- Al3 As1 In1 P3 [Pmm2, #25]: r2SCAN meta-GGA calculated lowest direct bandgap 1.907 eV
- Ba2SrInO [P4/mmm]: MACE-MPA-0 (machine-learned potential) lowest zone-center optical phonon frequency (negative if imaginary) 46.72 cm^-1
- Cs2 N2 Se1 [R$\bar{3}$m, #166]: DFT (PBEsol) m$_e$* 0.99 m_0
- HfGeN2O [I4mm]: SCAN+rVV10 directionally averaged hole effective mass (harmonic mean) 0.630 m_0
- Ge1 Mg6 O8 [Fm$\bar{3}$m, #225], (001) plane strained biaxially by -3%: r2SCAN meta-GGA lowest zone-center optical phonon frequency (negative if imaginary) 212.1 cm^-1, directionally averaged lattice thermal conductivity κ$_L$ at 300 K 19.26 W/m-K, κ$_{ph}$(300 K) perpendicular to the c axis 20.91 W/m-K, lattice thermal conductivity in the c direction at 300 K 15.97 W/m-K, directionally averaged lattice thermal conductivity at 300 K without isotope scattering 19.94 W/m-K
- Cu10 In1 Sn1 [C2/m, #12], (010) plane strained biaxially by -2.4%: HSE12s calculated band-gap energy 0.0 eV
- Ge2 Mo5 Ti1 [P$\bar{4}$m2, #115]: TM ΔH$_f$ -0.4 eV per atom
- Fe1 Nb5 [Cmmm, #65]: DFT (PBEsol) mean atomic volume 16 Å³/atom